Simulation summary

According to DFT-r2SCAN, scandium incorporated on the silicon sublattice (Sc_Si) in zircon-type O₄SiZr (remark: this charge state isn't settled) has a Bader charge of the Sc atom in charge state +3 of 2.02 e, a Bader charge of the Sc atom in charge state +2 of 2.04 e and a Bader charge of the Sc atom in charge state -1 of 2.00 e.